Calculated properties

Task: estimate the r²SCAN+rVV10 result for monoclinic Br₆Pb₆SSe₂ in C2/m.
Answer: ΔHf -1.00 eV per atom

Q: What does HSE06 give for the (010) facet of orthorhombic Au₂CuSn₃ in Cmcm (11.2 Å thick) (remark: doubtful)?
A: The E_vac − EF is 4.36 eV.

Task: estimate the rVV10 result for a 2D sheet of monoclinic AsSe₂ in C2/m (1 monolayer).
Answer: calculated lowest direct band-gap energy E_dir 1.219 eV

Q: What does DD-RSH-CAM give for triclinic O₁₁Sr₄Zr₄ in P1?
A: The calculated largest spacing between adjacent energy levels near the Fermi level is 3.513 eV and the calculated energy of the lowest unoccupied state relative to the highest occupied state is 1.696 eV.

Q: What does WC give for tetragonal Br₂CsH in I4/mcm (remark: doubtful)?
A: The directionally averaged hole effective mass (harmonic mean) is 1.097 m_e.

Task: estimate the PBEsol result for the (101) facet of tetragonal MnPRb in P4/nmm (14.5 Å thick).
Answer: calculated bandgap 0.00 eV

Task: estimate the PBEsol result for Pd substituting for Rh (site 1 of 2) in Rh3Ni2CuAl6 in C2/m (1 in 9).
Answer: DOS within ~0.4 eV of EF 0.442 states/eV per atom

Q: What does SevenNet-l3i5 (machine-learned potential) give for a neutral In-on-P antisite (site 1 of 2) in In3AlP3As in Cm (32-atom cell, from the pure elements)?
A: The ΔEf is 2.00 eV.

Task: estimate the HSE12s result for a thin (001)-oriented layer of In₂Se (roughly 9 Å in thickness, outermost In sites occupied by Tl).
Answer: E_vac − EF 3.21 eV

Q: What does SevenNet-l3i5 (machine-learned potential) give for trigonal Cl₆IrMgRb in P312?
A: The ΔHf is -1.31 eV per atom.

Task: estimate the r2SCAN result for the (001) facet of orthorhombic Ge₂LaLi in Pnma (21.5 Å thick).
Answer: surface energy 1.04 J/m2

Q: What does HSE06 give for the (100) facet of tetragonal ordered Cd₀.₂Hg₀.₈Se₀.₄Te₀.₆ in I4̄m2 (6.8 Å thick) (remark: doubtful: it includes the strain energy of another functional's geometry)?
A: The surface energy is 0.17 J/m2.